Task: estimate the r²SCAN+rVV10 result for the Er(0001) [P6_3/mmc]/LaMg3(110) [Fm-3m] interface, lattice match 3.
Answer: W_sep 2.05 J m⁻², shortest nearest-neighbor distance across the interface 3.14 Å and contact potential difference (CPD) -0.147 eV

Task: estimate the r²SCAN+rVV10 result for the V2GaC(0001) [P6_3/mmc]/Al(111) [Fm-3m] interface.
Answer: W_sep 3.97 J m⁻², shortest nearest-neighbor distance across the interface 2.50 Å and contact potential difference (CPD) 0.727 eV

Task: estimate the r²SCAN+rVV10 result for the Si(110) [Fd-3m]/KLaO2(0001) [R-3m] interface, lattice match 4.
Answer: W_sep 0.315 J m⁻², shortest nearest-neighbor distance across the interface 3.27 Å and interface dipole (ID) 3.28 eV

Q: What does r²SCAN+rVV10 give for the NdSe(100) [Fm-3m]/TmMg(100) [Pm-3m] interface?
A: The W_sep is 1.32 J m⁻², the shortest nearest-neighbor distance across the interface is 2.76 Å and the contact potential difference (CPD) is -0.471 eV.

Q: What does r²SCAN+rVV10 give for the NaCl(100) [Fm-3m]/AgCl(100) [Fm-3m] interface?
A: The W_sep is 0.631 J m⁻², the shortest nearest-neighbor distance across the interface is 2.77 Å and the interface dipole (ID) is -0.618 eV.

Q: What does r²SCAN+rVV10 give for the MgGeN2(010) [Pna2_1]/AlN(11-20) [P6_3mc] interface?
A: The W_sep is 4.70 J m⁻², the shortest nearest-neighbor distance across the interface is 1.85 Å and the interface dipole (ID) is -0.375 eV.

Q: What does r²SCAN+rVV10 give for the B6P(10-11) [R-3m]/ZrS3(001) [P2_1/m] interface?
A: The W_sep is 1.83 J m⁻², the shortest nearest-neighbor distance across the interface is 1.86 Å and the interface dipole (ID) is 0.166 eV.

Q: What does r²SCAN+rVV10 give for the Ag(110) [Fm-3m]/BaTiF6(11-20) [R-3m] interface (remark: this method failed a lab check: work of separation)?
A: The W_sep is 0.378 J m⁻².

Task: estimate the r²SCAN+rVV10 result for the Ga4GeO8(001) [C2/m]/InP(110) [F-43m] interface.
Answer: W_sep 0.736 J m⁻², shortest nearest-neighbor distance across the interface 1.66 Å and interface dipole (ID) 0.783 eV

Task: estimate the r²SCAN+rVV10 result for P63/mmc AlTi4N3(0001) on P63/mmc Ti2AlN(0001).
Answer: W_sep 5.44 J m⁻², shortest nearest-neighbor distance across the interface 2.96 Å and contact potential difference (CPD) 0.0117 eV

Q: What does r²SCAN+rVV10 give for Fm-3m NaI(100) on Fd-3m Si(100), fit 4?
A: The W_sep is 0.401 J m⁻², the shortest nearest-neighbor distance across the interface is 2.79 Å and the interface dipole (ID) is -1.33 eV.

Task: estimate the r²SCAN+rVV10 result for the SrH2(001) [Pnma]/BaTiO3(100) [P4mm] interface.
Answer: W_sep 1.64 J m⁻², shortest nearest-neighbor distance across the interface 1.76 Å and interface dipole (ID) -0.0748 eV

Task: estimate the r²SCAN+rVV10 result for P21/c NdS2(010) on Fd-3m Ge(100), fit 2.
Answer: W_sep 1.11 J m⁻², shortest nearest-neighbor distance across the interface 2.21 Å and interface dipole (ID) -0.778 eV

Q: What does r²SCAN+rVV10 give for Fm-3m TaC(100) on Im-3m Mo(100)?
A: The W_sep is 5.76 J m⁻², the shortest nearest-neighbor distance across the interface is 2.08 Å and the contact potential difference (CPD) is -0.250 eV.

Task: estimate the r²SCAN+rVV10 result for R3m KBrO3(11-20) on P-3m1 CaMg2As2(10-11), fit 2.
Answer: W_sep 0.498 J m⁻², shortest nearest-neighbor distance across the interface 2.05 Å and interface dipole (ID) -0.889 eV

Task: estimate the r²SCAN+rVV10 result for the CsICl2(12-32) [R-3m]/InP(110) [F-43m] interface.
Answer: W_sep 0.343 J m⁻², shortest nearest-neighbor distance across the interface 2.08 Å and interface dipole (ID) -0.388 eV